Simulation summary

According to a mean-field microkinetic model on rev-vdW-DF2 (worse than guessing on published processes), thermal ALD of Ir on Ir(111) from Ir(CH2CHCH2)3, then N2O (doses: 10 Pa for 2 s then 100 Pa for 10 s, with 5 s purges) (remark: this model missed its lab check; the precursor already loosens a ligand as it lands; the model has no sink for the precursor's carbon, so any that stays limits growth; self-limited growth, with solid C favoured) has a net GPC (Ir, 200 °C) of 1.4 atoms/nm².
At the a mean-field microkinetic model on RPBE//rev-vdW-DF2 (worse than guessing on published processes) level, thermal ALD of IrSi on Si-terminated IrSi(011) (axes b < a < c) from IrF6, then SiH4, then H2 (doses: 10 Pa for 2 s then 100 Pa for 10 s then 100 Pa for 10 s, with 5 s purges) (remark: this model missed its lab check; saturation is unsure, as dense layers rebuild the surface; self-limited growth, off the film's composition; the amount may depend on the film's assumed reach) shows a net GPC (Ir, 300 °C) of 7.1 atoms/nm², a net GPC (Si, 300 °C) of 11 atoms/nm², a net GPC (Ir, 400 °C) of 13 atoms/nm² and a net GPC (Si, 400 °C) of 21 atoms/nm².